Computed values

HgTe in P3₂21, (101̄0) facet, 17.8 Å thick by BLYP -> E_vac − E_CBM 4.00 eV [lab value: HgTe (F-43m): electron affinity 5.5 eV]